DFT results

The (010) surface of BaZnGa (Pnma) (9.7 Å film) was studied in DFT (LDA), where its density of electronic states g(E) within roughly 0.2 eV on either side of the Fermi level equals 0.619 states/eV per atom.

Fe-site Mn in orthorhombic CuFePt2 (Pmmm) (1 in every 8 substituted) was studied in MACE-MPA-0 (machine-learned potential), where its substitution energy equals -0.60 eV.

Within HISS, a cubic EuGePt(001) slab (P213) (thickness t = 12.9 Å) (remark: doubtful: it includes the strain energy of another functional's geometry) is found to have a surface energy σ of 1.22 J m⁻².

Within DFT (r2SCAN), Sn-site In in trigonal NiSnY (P31m) (1 in every 9 substituted) is found to have a substitution energy of 0.39 eV.

Within DFT (r2SCAN), a neutral Zr-on-La antisite (14-fold site) in monoclinic GeLa2O9Zr2 (C2/m) (supercell size: 28 atoms) (remark: doubtful: the result may have an error that comes from the set-up or the analysis) is found to have an average outward movement of the atoms coordinating the defect site of -0.189 angstrom.

Si-site Sn in a sheet of silicon ditelluride (SiTe2) (1 in every 8 substituted) was studied in TM, where its E_vac − E_CBM equals 3.82 eV.

Within DFT (r2SCAN), Ta substituting for Te in Ba2MgTeO6 (Fm-3m) (1 in 4) (remark: doubtful) is found to have a total spin magnetic moment of the cell of 0.329 μ_B and a maximum spin magnetic moment on a single atom of 0.029 μ_B.

a monoclinic IrSeSn(010) slab (P21/c) (thickness t = 9.5 Å) was studied in optB86b-vdW, where its electron work function equals 4.66 eV.

Ru substituting for Ir (site 1 of 2) in NbWIr3Co3 (Amm2) (1 in 12) was studied in hybrid DFT (HSE06), where its density of electronic states g(E) within roughly 0.4 eV on either side of the Fermi level equals 0.303 states/eV per atom, its spin polarization near the Fermi level equals 4.85 %, its total spin magnetic moment of the cell equals 14.18 μ_B and its maximum spin magnetic moment on a single atom equals 1.950 μ_B.

an orthorhombic Al2Ru3Ti(010) slab (Cmmm) (thickness t = 19.0 Å) was studied in DFT (r2SCAN), where its density of electronic states g(E) within roughly 0.2 eV on either side of the Fermi level equals 0.685 states/eV per atom.

Sc4Ge2O (I4/mmm) was studied in HSE12s, where its density of electronic states g(E) within roughly 0.4 eV on either side of the Fermi level equals 0.641 states/eV per atom.

O-site P (site 1 of 2) in monoclinic Mn3NaO6 (C2/m) (1 in every 18 substituted) was studied in hybrid DFT (HSE06), where its calculated maximum gap around the Fermi energy equals 1.031 eV, its calculated HOMO-LUMO gap equals 0.740 eV, its total spin magnetic moment of the cell equals 25 μ_B and its maximum spin magnetic moment on a single atom equals 3.272 μ_B.

tetragonal Mn3NPt (P-4m2) was studied in r²SCAN+rVV10, where its density of electronic states g(E) within roughly 0.4 eV on either side of the Fermi level equals 0.424 states/eV per atom and its maximum spin magnetic moment on a single atom equals 3.417 μ_B.

Within DFT (r2SCAN), a neutral missing Si atom (site 3 of 4) in monoclinic Ni3Si4Ti (Pm) (supercell size: 32 atoms) is found to have an average outward movement of the atoms coordinating the defect site of 0.078 angstrom and a greatest distance moved by any host atom of 0.397 angstrom.

orthorhombic Co3Nb4Ni5 (Amm2) was studied in DFT-PBEsol, where its density of electronic states g(E) within roughly 0.4 eV on either side of the Fermi level equals 1.401 states/eV per atom, its spin polarization near the Fermi level equals -1.04 %, its maximum spin magnetic moment on a single atom equals 0.459 μ_B and its energy relative to the composition-weighted average of NbCo2 and NbNi2 in their P63/mmc forms equals 13.56 meV/atom.

Within GAM, Ni-site Sn in Cu3Au-type MnNi3 (1 in every 24 substituted) is found to have a density of electronic states g(E) within roughly 0.4 eV on either side of the Fermi level of 0.895 states/eV per atom, a spin polarization near the Fermi level of -40.74 % and a maximum spin magnetic moment on a single atom of 3.613 μ_B.